DFT results

When Al$_{5}$Pt$_{3}$Sc$_{2}$ (Cmc2$_{1}$, orthorhombic) is calculated with DFT (r2SCAN), the density is 7.97 g/cm³, the energy above competing phases is 29 meV/atom, the cohesive energy is 5.37 eV/atom and the states at Fermi level is 0.42 per eV per atom.